DFT results

crystal; symmetry; system; theory; remark; result
gaseous SiHMe; -; name: hydrido(methyl)silicon; binary-encounter-Bethe (BEB) theory on Hartree-Fock orbitals with an ωB97M-V threshold; not checked against measurements; "Maxwell-averaged electron ionisation rate coefficient ⟨σv⟩ at Te = 2 eV 4.6e-16 m³/s; Maxwell-averaged electron ionisation rate coefficient ⟨σv⟩ at Te = 3 eV 2.8e-15 m³/s; Maxwell-averaged electron ionisation rate coefficient ⟨σv⟩ at Te = 5 eV 1.5e-14 m³/s; Maxwell-averaged electron ionisation rate coefficient ⟨σv⟩ at Te = 10 eV 6.3e-14 m³/s"
ZnEt2 adsorbed on amorphous HfO2 with 6.7 F per nm²; -; undissociated, 0.84 molecules/nm²; r²SCAN+rVV10; "not checked against measurements; one small patch, and a learned potential made the glass; the surface is metastable, as it has a lower form; a bond of the surface opens"; adsorption energy (negative if bound) -1.22 eV
gas-phase electron-impact dissociative ionization MnO2Cl + e⁻ → O⁺ + MnOCl + 2e⁻; -; -; CCSD(T)//ωB97X-D3(BJ); "not checked against measurements; a large triples correction; a ground state's spin is unsure; spin-contaminated"; 0 K thermochemical threshold energy 17.66 eV
Si(OEt)4 adsorbed on bare RuAl(110); -; undissociated, 1.00 molecules/nm²; r²SCAN+rVV10; at best metastable, as a reacted form is lower in r2SCAN+rVV10; "shortest adsorbate–surface Si–Ru distance 2.40 Å; shortest adsorbate–surface O–Ru distance 2.23 Å; shortest adsorbate–surface O–Al distance 1.89 Å; largest Si-O bond length change, adsorbed minus free molecule 0.284 Å; largest C-H bond length change, adsorbed minus free molecule 0.030 Å"
gas-phase WF6 + AlCl3 ligand-exchange product complex before dissociation into WClF5 and AlCl2F; -; spin singlet; ωB97X-D3(BJ); -; "W-F internuclear distance for the bond broken in going from reactants to products 2.16 Å; W–F Mayer BO (bond cleaved in the reaction) 0.40; Al-Cl internuclear distance for the bond broken in going from reactants to products 3.53 Å; Al–Cl Mayer BO (bond cleaved in the reaction) 0.00; W-Cl internuclear distance for the bond formed in going from reactants to products 2.23 Å; Mayer bond index of the W-Cl bond that the reaction creates 1.34"
reaction WCl4(NH2)(g) → WCl3(NH2)(g) + Cl(g); -; -; PBE0-D3(BJ)//ωB97X-D3(BJ); not checked against measurements; bond dissociation energy at 0 K 3.38 eV
tantalum disilicide; P6_222; F trapped at a vacancy of Ta, F in 2-fold Si coordination; r²SCAN+rVV10 on rescaled r²SCAN geometries; not checked against measurements; "binding energy Eb between the vacancy and the F interstitial (zero-point vibrations omitted, positive if binding is favourable) 2.40 eV; F–vacancy binding energy (relative to interstitial F, positive for attraction, with r2SCAN ZPE correction) 2.43 eV"
Si(100)-(2×1) with H-Si-Si-H surface dimers (one H per dimer atom); -; reaction Si-H* + HfI4 → Si-I* + HfHI3, lateral cell area: 1.18 nm²; optB88-vdW//r²SCAN+rVV10; not checked against measurements; "reaction energy from the separated reactants to the adsorbed products 0.00 eV; reaction energy between isolated reactants and isolated products 0.92 eV; E_des of the gaseous product 0.93 eV"
N_O defect in a-In-Ga-Zn-O with a cation ratio of In:Ga:Zn = 5:1:6; -; threefold O site in the pristine host with Ga at 1.84 Å and In at 2.06 and 2.16 Å, EF = EC, ½N2 and ½O2 as references; HSE06 (relaxed in HSE06); "a learned potential made the glass; not checked against measurements, and a related check on crystals missed; one site in one model"; "formation energy in charge state +1 5.75 eV; formation energy in charge state 0 4.64 eV; formation energy in charge state -1 3.92 eV"
wolfram; Im-3m; substitutional I; r²SCAN; -; "defect relaxation volume (216-site supercell) 4.8 Å³; shortest defect–W distance 2.79 Å; QTAIM charge of the I defect atom -0.57 e"
AlCl3 adsorbed on fluorinated β-Ga2O3(010), with 2.9 terminal F and 8.7 bridging F per nm²; -; coverage 0.73 per nm², intact; rev-vdW-DF2//r²SCAN+rVV10; "not checked against measurements; the surface is metastable, as it has a lower form"; adsorption energy relative to ½ Al2Cl6 -1.53 eV
Al(C2H5)3* → Al(C2H5)2* + C2H5* on Al/Ni-terminated NiAl(110); -; -; r²SCAN+rVV10//rev-vdW-DF2; this method puts whole depositions too far uphill; surface reaction energy ΔE, each adsorbate in its own cell -0.06 eV
the gas-phase oxidative addition Rh(acac) + SiH2Cl2 → Rh(SiH2Cl)(acac)Cl; -; acac: acetylacetonate; PBE0-D3(BJ)//ωB97X-D3(BJ); "the same calculation in ωB97M-V missed its lab check on transition metals' reaction enthalpies; a ground state's spin is unsure"; 298 K reaction enthalpy -156.2 kJ mol⁻¹
aluminium arsenide; -; H in an interstitial position, charge state +1; GGA-PBEsol; rough, as an atom is too loosely held to be harmonic; "radial force constant of the shortest H–As pair 11.7 eV/Å²; radial force constant of the shortest H–Al pair 1.6 eV/Å²; bond-stretching force constant between hydrogen and its 2nd closest aluminum atom 0.1 eV/Å²; bond-stretching force constant between hydrogen and each of its 2nd to 3rd closest arsenic atoms 0.4 eV/Å²; H–Al stretching force constant for the 3rd to 4th nearest Al atoms 0.1 eV/Å²"
monoclinic zirconium oxide; -; N in an interstitial position, ground-state structure at each charge state q; HSE; not checked against measurements; "(+1/-1) level relative to the valence band maximum 2.55 eV; rate of change with pressure of ET − EV for the (+1/-1) level 7 meV/GPa; pressure coefficient of the energy separation from the (+1/-1) level up to the CBM -11 meV/GPa"
gaseous SF2⁺; -; doublet, cation of: sulfur difluoride; ωB97X-D3(BJ); -; "ω_harm (mode 1 of 3, numbered by increasing wavenumber) 411 cm⁻¹; ω_harm (mode 2 of 3, numbered by increasing wavenumber) 1014 cm⁻¹; ω_harm (mode 3 of 3, numbered by increasing wavenumber) 1034 cm⁻¹"
amorphous InGaZnO4 (a-InGaZnO4); -; "Ga atom (with a share of the trapped electrons; neighbours O at 1.88, 1.91 and 1.93 Å; nearest metal Ga at 2.70 Å; 3.1 Å from the defect) at interstitial H (charge -1; as a hydroxyl; nearest metals Zn at 2.6 Å, Zn at 2.7 Å, In at 2.7 Å, Ga at 3.1 Å and Ga at 3.3 Å)"; LAK ΔSCF on r²SCAN geometries; "not checked against measurements; a learned potential made the glass; metals trap two of the electrons, and in HSE06 such forms are almost never as stable as charge +1; includes a lasting rearrangement of the glass; without the cell's charged background, about 0.2 eV higher per unit of positive charge"; ΔEB(Ga 2p) with respect to the pristine-film Ga average -0.76 eV
adlayer of acac on Si-terminated CoSi2(111); -; 1.49 nm² cell, acac: acetylacetonate; rev-vdW-DF2; "the surface itself rearranges; the thin slab's top layer has slid"; "work function Φ at 4.7 nm⁻² 3.57 eV; adsorbate Bader charge, averaged over the adlayer, at 4.7 adsorbates/nm² -0.96 e; work function Φ at 5.4 nm⁻² 4.48 eV; adsorbate Bader charge, averaged over the adlayer, at 5.4 adsorbates/nm² -0.87 e"
gas-phase dipolar dissociation e⁻ + CF3CO → CF3⁻ + CO⁺ + e⁻; -; parent molecule: trifluoroacetyl radical; PBE0-D3(BJ)//ωB97X-D3(BJ); not checked against measurements; 0 K thermochemical threshold energy 12.94 eV
Al(CH3CH(CH2)CH3)2(CH3O) adsorbed on Al-terminated Al3Ta(110); -; -; rev-vdW-DF2; "a bond is so stretched that an adsorbate may be little more than its pieces; some starts fell apart, so it may be short-lived"; "shortest Al-Al bond length at the adsorbate/surface interface 2.73 Å; shortest Al-Ta distance (adsorbate Al, surface Ta) 2.76 Å; shortest C-Al distance (adsorbate C, surface Al) 2.11 Å; shortest O-Al distance (adsorbate O, surface Al) 1.88 Å; Al-C bond length of the adsorbed species 1.99 Å; maximum C-C bond length within the adsorbate 1.54 Å"
gaseous InCl(NMe2); -; name: chloro(dimethylamido)indium; binary-encounter-Bethe (BEB) theory on Hartree-Fock orbitals with an ωB97M-V threshold; not checked against measurements; "maximum total electron-impact ionization cross section 15.0 Å²; peak position of the electron-impact ionization cross section 72 eV"
Mo_Ta substitutional defect in amorphous Ru37Ta37N26; -; avg. over sites; r²SCAN; a learned potential made the glass; "QTAIM charge of Mo 1.10 e; VB(Mo) 13.8 Å³; local magnetic moment of Mo 0.0 μB; dNN of Mo 2.05 Å"
bare Ru(0001); -; "bis(ethylcyclopentadienyl)ruthenium adsorbed on a full inhibitor layer of HCOOH (bound by HCOOH → CHO2* + ½ H2; 7.6 per nm²), less one molecule per cell,, 1.57 nm² cell, gas at 10 Pa"; transition-state theory on rev-vdW-DF2//r²SCAN+rVV10; "not checked against measurements; with estimated vibrations"; log10(θ) at adsorption-desorption equilibrium for the intact molecule, 250 °C, reactions ignored -8.1
bond scission of adsorbed C2H5 that gives CH3CH* and H* on rhodium (211); -; -; harmonic transition-state theory on optB88-vdW//rev-vdW-DF2; the same calculation in rev-vdW-DF2 missed its lab check on barriers; "log10 of the rate constant of the forward reaction in s⁻¹ at 200 °C 10.3; log10 of the rate constant of the forward reaction in s⁻¹ at 300 °C 10.8; log10 of the rate constant of the forward reaction in s⁻¹ at 400 °C 11.1; base-10 logarithm of the per-site reverse rate constant in s⁻¹ at 300 °C and unit coverages 8.2"